According to ωB97M-V/C-PCM//B3LYP-D4, hydrolysis of the Si–N bond in the silicon nitride cluster model Si(NH2)3-NHSi(NH2)3 by water in aqueous solution (3 additional explicit water molecules, pure water, associative mechanism) (remark: this method missed its lab check; the change with temperature is unreliable; ωB97M-V's Si-N barriers are far below those from measured etch rates) has a log10 of the pseudo-first-order Eyring rate constant per bond in s⁻¹ at 80 °C in pure water of 0.1 and a log10 of the pseudo-first-order Eyring rate constant per bond in s⁻¹ at 160 °C in pure water of 0.8.
At the rev-vdW-DF2 level, the reaction CH3CHCHC(CH3)O* → CH3CCHC(CH3)O* + H* on Co/Si-terminated CoSi(100) (remark: this method missed its lab check) shows an energy barrier for the surface reaction from the adsorbed initial state of 1.00 eV and a TS energy vs. gas-phase reactant of -1.20 eV.
At the r2SCAN+rVV10 level, the band of the Si-N stretch of NH2 bonded to Hf and Si (mixed with the motion of the slab's own bonds; 2 modes per cell) at the reacting site after the step N-H* + HfCl4 → N-HfCl3* + HCl on α-cristobalite SiO2(101) slab bearing 4.9 NH2 per square nanometer of surface (1.6 nm² surface cell) (remark: not checked against measurements; one of several forms of this termination; the product may have lower forms) shows an IR intensity per cell with the field normal to the surface of 70 km/mol.
According to r²SCAN, CaF2 (space group Fm-3m, #225) (C1 (fluorite) structure, fully relaxed tensile deformation in the [110] direction) (remark: past the first instability in r2SCAN) has a length of the most stretched Ca–F bond at 27.5% tensile strain of 2.786 angstrom, a length of the most stretched Ca–F bond at 30% tensile strain of 2.831 angstrom and a length of the most stretched Ca–F bond at 32.5% tensile strain of 2.878 angstrom.
According to r²SCAN, a Zn atom (bonded to 5 O; 3.14 Å from the defect) at an O vacancy holding one H (charge +1; as H on metal; the missing O was bonded to 2 In and 2 Zn; nearest metals Zn at 2.0 Å, In at 2.1 Å, In at 2.4 Å, Zn at 2.6 Å and Zn at 3.1 Å) in amorphous InGaZnO_x (In/Ga/Zn molar ratio 3/1/1) (remark: not checked against measurements; a learned potential made the glass; without the cell's charged background, about 0.2 eV higher per unit of positive charge; with the core hole its sign may differ) has an initial-state Zn 1s binding energy relative to the average for zinc in the defect-free film of 0.26 eV and a Zn 1s binding energy shift without final-state effects, relative to the same atom in the absence of the defect of 0.12 eV.
At the HISS level, vacancy–hydrogen complex with two H in one V_O in low-density amorphous InGaZnO4 (4.75 g/cm³) (average over sites) (remark: a learned potential made the glass; not checked against measurements) shows an energy change per H on filling the vacancy from H2 gas (negative if energy is released), charge state 0 when empty and 0 when filled, EF = EC of 0.02 eV and an energy change per H on filling the vacancy from H2 gas (negative if energy is released), charge state +2 when empty and 0 when filled, EF = EC of -0.68 eV.
At the optB88-vdW//rev-vdW-DF2 level, the Mo2N(001) slab (β phase, Mo/N termination) with MoO2(NH) adsorbed (remark: the same calculation in rev-vdW-DF2 missed its lab check) shows an energy of formation from Mo(s), NH3(g), H2O(g) and H2(g) of -2.79 eV.
At the rev-vdW-DF2 level, the reaction Ir(CH2CHCH2)3* → Ir(CH2CHCH2)2(CH2CHCH)* + H* on Ir(111) (remark: this method puts whole depositions too far uphill) shows a reaction energy at infinite separation of the adsorbed species of -2.76 eV.
At the r²SCAN level, B-substituted AlN in the zinc blende structure, with a B cation site fraction of 16.7% (zero external stress, random alloy modelled by one Al40B8N48 SQS) (remark: not checked against measurements) shows an energy relative to the wurtzite phase of 33.0 meV per formula unit.
According to r2SCAN+rVV10, a pseudomorphic Cu film on Zn(0001) (remark: this method missed its lab check on wetting) has a differential formation energy per atom of monolayer 1, unstrained bulk metal reference (wetting if negative) of 0.43 eV, a differential formation energy per atom of monolayer 2 (reference: unstrained bulk metal) of -0.01 eV, a differential formation energy per atom of monolayer 3 (reference: unstrained bulk metal) of 0.02 eV, a Δγ = (EML/sub − E_sub − N E_bulk)/A of 1.19 J/m^2, a −E_ads per atom for the first monolayer, relative to free atoms (positive = bound) of 3.71 eV and an energy per atom for the first ML to go subsurface, under the outermost substrate layer of -0.47 eV.
According to HSE06-D3(BJ)//r2SCAN+rVV10, the reaction SiH3CH3(g) → SiH2CH3* + H* (dissociative adsorption) at the two atoms of one dimer (bare Si and bare Si) on bare Si(001)-2×1 in a supercell containing four dimers (1.18 nm² supercell) (remark: not checked against measurements) has an adsorption energy before reaction (negative if bound) of -0.73 eV and a reaction energy ΔE, separated reactants → product of -2.43 eV.
According to harmonic transition-state theory on rev-vdW-DF2, detachment of CH3NC(CH3)NCH2 from the Rh adatom of Rh(CH3NC(CH3)NCH2)* on Rh(111), with CH3NC(CH3)NCH2 remaining on the surface (remark: this method missed its lab check on barriers) has a log10(k1/s⁻¹), forward step, T = 200 °C of 10.0, a log10(k1/s⁻¹), forward step, T = 300 °C of 10.6, a log10(k1/s⁻¹), forward step, T = 400 °C of 11.0 and a log10(k_rev/s⁻¹) at 300 °C, per site at unit coverages of 9.8.
At the HSE level, the F_O–F_i complex in monoclinic HfO2 (lowest-energy configuration for each charge state) (remark: not checked against measurements) shows a relaxation volume of the defect with charge -1, electron chemical potential at the VBM of 3.3 Å³ and a relaxation volume in charge state -1 with the Fermi level at the conduction band minimum of 3.2 Å³.
According to optB88-vdW//r2SCAN+rVV10, the reaction SiH2(NEt2)2 → SiH(NEt2)2* + H* (SiH2(NEt2)2 = bis(diethylamino)silane) on bare (110) face of tungsten (surface cell area 1.13 nm²) (remark: not checked against measurements) has a ΔE, separated reactants → adsorbed products of -3.62 eV.
At the r2SCAN on HSE06 geometries level, the B_i defect in 4H-SiC (4H polytype, charge +2, spin 1/2, about C3v symmetry, nucleus: C with 1 B at 1.67 Å and 4 Si at 1.94 to 2.02 Å, 1.67 Å from the atom with the most spin, mean of 3 alike) shows a local spin population from Voronoi analysis of 0.043 electrons.
At the ωB97X-D3(BJ) level, the reactant complex of the gas-phase ligand exchange Ru(CH3)Cp(CO)2 + AlH3 → RuH(CH3)(CO)2 + AlH2Cp (2S+1 = 1) shows a ΔS with respect to the free reactants at 298 K and 1 bar of -149.3 J/(mol K), an additional inter-reactant Ru–Al bond distance of 2.83 angstrom, a Ru-Al MBO (additional reactant–reactant bond) of 0.26 and a total Hirshfeld charge of the reactant 1 fragment of 0.35 e.